Boltzmann equation in the hybrid HSE06 gives Ba6ThO8 [Fm-3m] (temperature: 300) a HSE06 mean relative line width of the phonon modes at 300 K from the Peierls-Boltzmann equation of 8.88 %.
Boltzmann equation in the hybrid HSE06 gives Sr2CuTeO6 [I4/m] (temperature: 300) a HSE06 mean relative line width of the phonon modes at 300 K from the Peierls-Boltzmann equation of 5.43 % and a HSE06 BTE fraction of phonon thermal conductivity arising from intermode tunneling at 300 K of 18.80 %.
Boltzmann equation in the hybrid HSE06 predicts that SrAg2GeS4 [I222] (temperature: 300) has a HSE06 mean relative line width of the phonon modes at 300 K from the Peierls-Boltzmann equation of 13.31 %.
Boltzmann equation in the hybrid HSE06 gives Y2Hf2O7 pyrochlore (temperature: 300) a HSE06 mean relative line width of the phonon modes at 300 K from the Peierls-Boltzmann equation of 25.22 %.
Boltzmann equation in the hybrid HSE06 gives CuMnO2 [C2/m] (temperature: 300) a HSE06 mean relative line width of the phonon modes at 300 K from the Peierls-Boltzmann equation of 1.78 % and a HSE06 BTE fraction of phonon thermal conductivity arising from intermode tunneling at 300 K of 0.54 %.
Boltzmann equation in the hybrid HSE06 predicts that Ag2HgGeSe4 [I-42m] (temperature: 300) has a HSE06 mean relative line width of the phonon modes at 300 K from the Peierls-Boltzmann equation of 8.30 %.
Boltzmann equation in the hybrid HSE06 gives ScV3O9 [C2/c] a HSE06 mean relative line width of the phonon modes at 300 K from the Peierls-Boltzmann equation of 15.39 %.
Boltzmann equation in the hybrid HSE06 gives SrV2O5 [Pmmn] (temperature: 300) a HSE06 mean relative line width of the phonon modes at 300 K from the Peierls-Boltzmann equation of 1.67 % and a HSE06 BTE fraction of phonon thermal conductivity arising from intermode tunneling at 300 K of 4.18 %.
Boltzmann equation in the hybrid HSE06 gives NbVO5 [Pnma] a HSE06 mean relative line width of the phonon modes at 300 K from the Peierls-Boltzmann equation of 12.75 %.
Boltzmann equation in the hybrid HSE06 predicts that CrZrO4 [C2/c] (temperature: 300) has a HSE06 mean relative line width of the phonon modes at 300 K from the Peierls-Boltzmann equation of 2.51 % and a HSE06 BTE fraction of phonon thermal conductivity arising from intermode tunneling at 300 K of 9.47 %.
Boltzmann equation in the hybrid HSE06 predicts that ZnCoFe4O8 [R3m] (temperature: 300) has a HSE06 mean relative line width of the phonon modes at 300 K from the Peierls-Boltzmann equation of 2.48 % and a HSE06 BTE fraction of phonon thermal conductivity arising from intermode tunneling at 300 K of 3.79 %.
Boltzmann equation in the hybrid HSE06 gives MgTi4O9 [C2/m] (temperature: 300) a HSE06 mean relative line width of the phonon modes at 300 K from the Peierls-Boltzmann equation of 11.16 %.